Simulation summary

When the etch step (*N)3SiF + CHF3(g) → (*N)2SiF2 + *N(CHF2) (CHF3 breaking the Si-N back bond) on non-crystalline Si3N4 with areal densities of 4.3 fluorine atoms/nm² and 4.3 NH groups/nm² (at the Si that starts bonded to F at 1.58, N at 1.73, N at 1.77 and N at 1.80 Å, whose 1.73 Å bond breaks, 1.16 nm² cell) is calculated with transition-state theory on HSE06-D3(BJ)//r²SCAN+rVV10 (remark: r2SCAN+rVV10 missed its lab check on barriers; a lower path may exist; its edge-sharing tetrahedra may be unusually reactive; one patch of a glass that a learned potential made; one site of one small amorphous model; the surface is metastable, as it has a lower form), the common logarithm of the rate in s⁻¹ per empty site for crossing the barrier from the gas at 1 Torr and 25 °C is -51.9, the common logarithm of the rate in s⁻¹ per empty site for crossing the barrier from the gas at 1 Torr and 250 °C is -28.7, the common logarithm of the rate in s⁻¹ per empty site for crossing the barrier from the gas at 1 Torr and 600 °C is -16.2, the log10 of the rate constant in s⁻¹ for passage from the adsorbed state through the TS at 25 °C is -45.6, the log10 of the rate constant in s⁻¹ for passage from the adsorbed state through the TS at 250 °C is -20.9 and the log10 of the rate constant in s⁻¹ for passage from the adsorbed state through the TS at 600 °C is -7.7. When sulfur-doped penta-PdS2 monolayer, sulfur on the palladium site, free-standing is calculated with r²SCAN+rVV10+SOC (remark: such values missed their lab check), the charge-state transition level (1+/0) referenced to the VBM is -0.33 eV, the charge-state transition level (1+/0) under the CBM is 1.74 eV, the vacuum-aligned ε(+1/0) is -6.07 eV, the charge-state transition level (0/1-) referenced to the VBM is 1.93 eV, the charge-state transition level (0/1-) under the CBM is -0.51 eV and the vacuum-aligned ε(0/-1) is -3.82 eV. When BOC(CH3)(CHC(CH3)(O)) adsorbed on the Ru(10-15) surface is calculated with RPBE//rev-vdW-DF2 (remark: the same calculation in rev-vdW-DF2 missed its lab check), the energy of formation from BH3(g), H2O(g), CH4(g) and H2(g) is 3.61 eV. When a Zn atom (bonded to 4 O; 3.44 Å from the defect) at an O vacancy (charge +2; the missing O was bonded to 2 In and 1 Ga; nearest metals In at 2.3 Å, In at 2.4 Å, Ga at 2.6 Å, Zn at 3.4 Å and Ga at 3.5 Å) in amorphous In-Ga-Zn-O (In:Ga:Zn = 3:1:2) is calculated with HSE06 on r²SCAN geometries (remark: such values missed their lab check; a learned potential made the glass), the ⁶⁷Zn C_Q is 24.1 MHz. When the initial uptake of tricarbonyl(2,3-dimethylbutadiene)ruthenium with no inhibitor on bare Ru(0001) versus amorphous Al2O3 with 7.2 OH per nm² (precursor at 10 Pa) is calculated with transition-state theory on rev-vdW-DF2//r²SCAN+rVV10 (no better than guessing on published processes) (remark: this method missed its lab check on sticking probabilities; first steps on ideal surfaces, not a film's selectivity; one patch of a glass that a learned potential made; the limits are for a further step that takes 1 s or no time; the slab has a lower form; this approach missed its lab check on selectivity; uptake on Ru(0001) may be too high), the lower limit of log10 r_uptake(Ru(0001)) − log10 r_uptake(Al2O3) at 150 °C is 11.4, the lower limit of log10 r_uptake(Ru(0001)) − log10 r_uptake(Al2O3) at 250 °C is 10.3, the lower limit of log10 r_uptake(Ru(0001)) − log10 r_uptake(Al2O3) at 350 °C is 9.5, the upper bound of log_10(r_Ru(0001)/r_Al2O3), r = uptake rate, at 150 °C is 15.8, the upper bound of log_10(r_Ru(0001)/r_Al2O3), r = uptake rate, at 250 °C is 13.8 and the upper bound of log_10(r_Ru(0001)/r_Al2O3), r = uptake rate, at 350 °C is 12.5. When a single Mo adatom on W(110) with Co in a quarter of its top layer is calculated with PBEsol (remark: the added element's arrangement is assumed), the nearest-neighbor Co distance at the lowest-energy site is 2.27 Å, the adsorption height at the most stable site, measured from the clean surface's topmost atom is 1.48 Å, the net atomic charge from Bader analysis at the most stable site is 0.02 e and the absolute Hirshfeld spin moment of the adatom at its most stable site is 0.02 μ_B. We ran r²SCAN on ZrO2:Cr (18.8 cat%) in the monoclinic P21/c phase with compensating V_O on 4.69% of sites (stress-free, one quasi-random Zr26Cr6O61 cell) (remark: not checked against measurements) and found that its calculated band gap (counting any defect levels) is 1.30 eV. When a Si atom (in Cl3Si; bonded to 3 Cl, and to O of the surface) of the adsorbed product of the step O-H* + SiCl4 → O-SiCl3* + HCl on hydroxylated α-Al2O3(0001), with 15.3 bridging OH per nm² (coverage 0.73 per nm²) is calculated with PBEsol ΔSCF on r²SCAN+rVV10 geometries (remark: its lab check passed, but had no case like this; the product may have lower forms), the binding energy E_b of the silicon 2p3/2 level with respect to the vacuum level of the surface without adsorbates (calibrated to one measured line) is 107.55 eV. We ran optB88-vdW//rev-vdW-DF2 on the reaction Cu(CH3N(CH3)CH2CH(CH2)O)* → Cu* + CH3N(CH3)CH2CH(CH2)O* on Al-terminated θ-CuAl2(001) (remark: this method puts whole depositions too far uphill; the surface itself rearranges) and found that its reaction energy E_rxn, non-interacting separate adsorbates is -0.17 eV. When the reaction SiH2Cl2(g) → SiHCl2* + H* (dissociative adsorption; SiHCl2 goes to the Ge atom and H to the Si atom) at the two atoms of one dimer (bare Si and bare Ge) on clean Si(001) 2×1 (2.36 nm² cell) is calculated with r²SCAN+rVV10, the Si-Ge bond length of the newly formed bond in the product is 2.36 Å and the H-Si bond length of the newly formed bond in the product is 1.49 Å. We ran DD-PBE0 on interstitial chlorine in amorphous InGaZnO4 quenched at 3 K/ps (at a site where it rests at charge -1 as a chloride ion, with Cl bonded to Ga at 2.47 Å, Zn at 2.79 Å, Zn at 2.81 Å, Fermi level at the conduction band minimum, against ½Cl2) (remark: a learned potential made the glass; not checked against measurements; one site in one model) and found that its E_form, charge state -1 is -0.64 eV. When the As_Si-Se_Si complex in Si (net spin 0 μB at charge +1 and 1 μB at charge 0) is calculated with DD-r²SCAN, the mass-weighted structural difference ΔQ = (Σ m_i ΔR_i²)^½ between charge states +1 and 0 is 0.56 amu^½ Å and the largest shift in atomic position between the relaxed +1 and 0 charge states is 0.03 Å.